DFT results

PBEsol run on MoNbSi8W2 (Cmmm, no. 65) finished: formation energy = -0.5 eV per atom
r2SCAN run on Pb3S4SeSn2 (Cm, no. 8), neutral Sn-on-Pb antisite defect (Sn_Pb) (site 3 of 3), 30 atoms per supercell, pure elements as reference (remark: doubtful: it includes the strain energy of another functional's geometry) finished: formation energy = 0.6 eV
PET-MAD-S 1.6 (machine-learned potential) run on NaYS2 (sodium yttrium sulfide) (R-3m, no. 166), Mg dopant on a Na site (Mg_Na), substitution level 1/7 finished: substitution energy = 0.5 eV
AM05 run on Hg5ZnSe3Te3 (Cm) (remark: doubtful: it includes the strain energy of another functional's geometry) finished: formation energy = -0.2 eV per atom
PBE run on ordered Cd0.2Hg0.8Se (I-4m2, no. 119) finished: lattice constant a = 4.430 Å, lattice constant c = 31.17 Å, density = 7.111 g/cm³, mean distance to the nearest neighbour = 2.706 Å, shortest distance between two atoms = 2.691 Å
LDA run on Ni2V, thin film exposing the (001) face, ca. 8 Å thick, outermost nickel exchanged for platinum finished: density of states within about 0.2 eV of the Fermi level = 1.073 states/eV per atom
r2SCAN+D3(BJ) run on PdTa2Se5 (Cmcm), sheet, 2 layers finished: cleavage energy = 0.4 J/m²
r2SCAN run on Al2As3Ga (010) (Imm2, no. 44), 18.3 Å thick film finished: computed band gap = 1.3 eV
HSE06@PBE run on SnGeSeTe (Pm), sheet, 2 layers finished: computed smallest direct gap = 1.154 eV
LDA run on CGa2Mn6N (P4/mmm, no. 123), Cu dopant on a Mn site (Cu_Mn) (next to 2 N), x_Cu = 16.7% finished: density of states within about 0.4 eV of the Fermi level = 0.805 states/eV per atom, spin polarisation near the Fermi level = -23.13 %, net spin moment of the cell = 6.79 μB, largest spin moment on one atom = 1.705 μB
rev-vdW-DF2 run on InN6Sc5 (P-3m1, no. 164), Si dopant on an In site (Si_In), substitution level 1/4 finished: computed widest gap near the Fermi level = 0.264 eV, computed gap between filled and empty levels = 0.000 eV
PBE run on CdHgSTe (R3m) finished: lattice constant a = 4.463 Å, lattice constant c = 21.85 Å
PBEsol run on B2 FeTi (110), 10.3 Å thick film (remark: doubtful) finished: mean distance to the nearest neighbour = 2.467 Å, distance between the film's outermost nuclei = 8.301 Å, shortest distance between two atoms = 2.378 Å
r2SCAN run on HfN6Ti3Zr2 (P1, no. 1), neutral missing Ti atom (v_Ti) (site 1 of 3), 36 atoms per supercell, pure elements as reference finished: formation energy = 2.6 eV
LDA run on CuNiS2Se2 (110) (P2/m, no. 10), 8.7 Å thick film finished: work function = 5.0 eV
rev-vdW-DF2 run on BN (P-6m2), sheet, 3 layers finished: mean distance to the nearest neighbour = 1.451 Å, height between the outermost atoms = 6.543 Å, mean spacing of the layers = 3.271 Å
PW91 run on chalcopyrite silver selenogallate (110) (I-42d, no. 122), 8.6 Å thick film (remark: doubtful: it includes the strain energy of another functional's geometry) finished: surface energy = 0.3 J/m²
LDA run on CuTe (cupric telluride) (Fm-3m, no. 225), (110) surface, 3.8 Å thick film finished: work function = 5.2 eV
r2SCAN run on hexagonal diplatinum silicide (10-10), 11.2 Å thick film finished: density of states within about 0.2 eV of the Fermi level = 0.254 states/eV per atom
PBE0 run on O8PbZr3 (Cmmm, no. 65) finished: computed band gap = 3.7 eV
WC run on Al8Cu3Ir (C222, no. 21), Zn dopant on an Al site (Zn_Al) (next to 11 Al, 2 Cu and 2 Ir), x_Zn = 12.5% finished: density of states within about 0.4 eV of the Fermi level = 0.385 states/eV per atom
PBE+D3(BJ) run on 1T-tantalum(IV) selenide, P dopant on a Se site (P_Se), doped with 5.56% phosphorus and biaxially strained by -2.25% in the (0001) plane finished: lattice constant a = 3.361 Å, lattice constant c = 6.170 Å, mean distance from the doped site to its 3 nearest neighbours = 2.462 Å, change in volume per atom = -0.900 %
PBE+D3(BJ) run on ZnAl2SiO6 (P-3m1), Ga substituting for Si, 1 in 4 finished: substitution energy = 1.2 eV
PBEsol run on CMo3NTi (Imm2, no. 44) finished: volume = 12 Å³ per atom